| compound | symmetry | case | theory | remark | result |
|---|---|---|---|---|---|
| TaSi2 (tantalum silicide) | P6222, hexagonal | solute Mo atoms, chemical-potential range limited by precipitation of the pure elements or by vacancies forming spontaneously, without other compounds as competing phases | PBEsol on r2SCAN geometries | the same calculation in r2SCAN missed its lab check; this route is in doubt | Q (V_Ta mechanism, equilibrium, Ta-rich, from the most stable site) 8.86 eV; Q (V_Ta mechanism, equilibrium, Si-rich, from the most stable site) 7.11 eV |
| TaN | P-6m2 | dissolved Ni, rich limits set by the pure elements or spontaneous vacancies, ignoring other compounds | DFT-r2SCAN | this method missed its lab check; this route is in doubt | Q (V_Ta mechanism, equilibrium, Ta-rich, from the most stable site) 5.98 eV; Q (V_Ta mechanism, equilibrium, N-rich, from the most stable site) 3.33 eV |
| Ta2C (tantalum carbide) | P-3m1, trigonal | solute Si atoms, chemical-potential range limited by precipitation of the pure elements or by vacancies forming spontaneously, without other compounds as competing phases | DFT-r2SCAN | this method missed its lab check | Q (V_Ta mechanism, equilibrium, Ta-rich, from the most stable site) 9.17 eV; Q (V_Ta mechanism, equilibrium, C-rich, from the most stable site) 6.94 eV |